DFT results

When a (11-20) film of mercury bismuth arsenide (HgBiAs) (thickness of about 8 Å, with substitution of the outermost Hg by Cd) is calculated with DFT-HSE06, the E_vac − E_CBM is 3.8 eV.
We ran GW (G0W0 from HSE06) on aluminum vanadium niobium oxide (AlVNb2O8) (space group Cm) and found that its calculated Eg is 3.0 eV.
When a neutral As vacancy (site 4 of 4) in InGa4NAs4 (space group Cm) (30-atom cell, from the pure elements) is calculated with DFT-PBEsol, the E_form is 2.3 eV.
We ran DFT-PBEsol on a (001)-oriented surface of L-Mg2NF (10.0 Å thick film) and found that its γ_surf is 0.9 J/m².
When Al5NP4 (space group Imm2) is calculated with DFT-r2SCAN, the V/N is 18 Å³/atom.
We ran PET-OMAD-S (machine-learned potential) on lanthanum yttrium gold germanide (LaY3Au4Ge4) (space group C2/m) and found that its Voigt–Reuss–Hill shear modulus is 41.79 GPa, its E_Hill is 108.8 GPa, its highest Γ-point phonon frequency of the simulation cell is 220.7 cm-1, its Poisson's ratio (Voigt–Reuss–Hill average) is 0.301, its longitudinal sound velocity vl (polycrystalline) is 3.903 km/s and its transverse acoustic velocity vT in polycrystalline form is 2.080 km/s.
We ran DFT (LDA) on a (11-20)-oriented surface of ordered Ba0.5Sr0.5Au2 (space group P6/mmm) (9.5 Å thick film) and found that its WF is 3.7 eV.
We ran DFT (LDA) on Mg2La4HgSn (space group Pmmm) and found that its enthalpy of formation is -0.4 eV per atom.
When Pt substituting for Ir (4-fold site) in Mg2Ir5CuB2 (space group P4/mbm) (1 in 20) is calculated with DFT-r2SCAN, the substitutional energy is -0.1 eV.
We ran r2SCAN+SOC on Hf substituting for Zr in Zr2Rh2Ag (space group P4/mbm) (1 in 12) and found that its near-Fermi-level density of states (DOS, window half-width ≈ 0.4 eV) is 0.629 states/eV per atom.
We ran optPBE-vdW on NbIr intermetallic (space group P21/m) (remark: doubtful: it includes the strain energy of another functional's geometry) and found that its enthalpy of formation is -0.5 eV per atom.
We ran DFT (LDA) on calcium platinum aluminum germanide (Ca2Pt3AlGe4) (space group P-4m2) and found that its near-Fermi-level density of states (DOS, window half-width ≈ 0.4 eV) is 0.414 states/eV per atom.
When Co2AgCu3 (space group P3m1) is calculated with r2SCAN+rVV10, the enthalpy of formation is 0.2 eV per atom.
When barium calcium rhodium germanide (BaCaRh2Ge2) (space group P4mm) is calculated with DFT-r2SCAN, the near-Fermi-level density of states (DOS, window half-width ≈ 0.4 eV) is 0.483 states/eV per atom.
When MgCd3Se3Te (space group P3m1) is calculated with DFT-r2SCAN, the V/N is 30 Å³/atom.
We ran DFT-r2SCAN on a (11-20) film of potassium rhodium fluoride (KRhF6) (thickness ≈ 8 Å) and found that its magnetic moment per atom is 0.2 Bohr magnetons per atom.
When a (10-10) film of Ti3Ni3GeSi2 (thickness t ≈ 10 Å (ordered-cell indices), Sn substitution at the outermost Si sites) is calculated with HISS, the WF is 4.0 eV.
We ran DFT-PBEsol on Pb substituting for Si in Ba2Pt5Si (space group I4mm) (1 in 4) and found that its near-Fermi-level density of states (DOS, window half-width ≈ 0.4 eV) is 0.378 states/eV per atom.
We ran DFT-PBEsol on a (110) film of RhPdZnGa (about 8 Å thick, with Sn for the outermost Ga) and found that its average nearest-neighbour interatomic distance is 2.560 angstrom, its vertical distance between the top and bottom atoms is 7.155 angstrom and its substituent–host NN distance in the slab is 2.635 angstrom.
We ran DFT-r2SCAN on a (101)-oriented surface of tetragonal scheelite BiVO4 (14.0 Å thick film) and found that its average nearest-neighbour interatomic distance is 1.798 angstrom, its distance between the top and bottom atomic planes of the slab is 13.10 angstrom and its min. internuclear distance is 1.649 angstrom.
We ran r2SCAN+D3(BJ) on a neutral zirconium monovacancy in hafnium zirconium tantalum sulfide (Hf2Zr2TaS10) (space group P-3m1) (45-atom supercell, referenced to the pure elements) and found that its E_form is 10.3 eV.
When the (010) surface of Ta4Ga2N (space group Pbam) (14.7 Å film) is calculated with rev-vdW-DF2 (remark: doubtful: it includes the strain energy of another functional's geometry), the γ_surf is 2.9 J/m².
We ran DFT-PBEsol on francium sodium bromide (Fr2Na3Br5) (space group C2/m) and found that its Debye temperature from elastic constants is 131.9 K.
When Ti substituting for Ga (site 2 of 2) in β-Ga2Se3 (space group Cc) (1 in 12) is calculated with DFT (LDA) (remark: doubtful: it includes the strain energy of another functional's geometry), the substitutional energy is -0.1 eV.
We ran DFT-PBEsol on a (100) film of Sr2NiO3Cl (about 8 Å thick, with Mn for the outermost Ni) and found that its largest local magnetic moment (spin contribution) is 2.663 μB.
We ran DFT-PBEsol on a lead-on-bismuth substitution in Laves phase RbBi2 (1 out of 16) (remark: doubtful: the k-mesh, or the interpolation on it, may be too coarse) and found that its near-Fermi-level density of states (DOS, window half-width ≈ 0.4 eV) is 0.308 states/eV per atom.
When lanthanum aluminum tin silicide (La2Al4SnSi3) (space group Amm2) is calculated with HSE12s+SOC, the near-Fermi-level density of states (DOS, window half-width ≈ 0.4 eV) is 0.457 states/eV per atom and the E_mix (ref. LaAl2Si2 and LaAl2Sn2, both I4/mmm) is 21.00 meV atom⁻¹.
We ran MACE-MPA-0 (machine-learned potential) on a (001)-oriented surface of Mg5Au6Ga intermetallic (space group Immm) (6.9 Å thick film) and found that its γ_surf is 0.7 J/m².
When a nitrogen-on-sulfur substitution in rubidium thallium sulfide (RbTlS) (space group P3m1) (1 out of 9) is calculated with DFT-r2SCAN (remark: doubtful), the largest local magnetic moment (spin contribution) is 0.793 μB.
When Sc5Co intermetallic (space group P-1) is calculated with WC, the calculated Eg is 0.0 eV.
We ran DFT-PBEsol on Ti2WCo3AlGe2 (space group Pm) and found that its magnetic moment per atom is 0.1 Bohr magnetons per atom.
We ran DFT-r2SCAN on Sn substituting for Ti in TiSi2 (space group P3212) (1 in 9) and found that its near-Fermi-level density of states (DOS, window half-width ≈ 0.4 eV) is 0.360 states/eV per atom.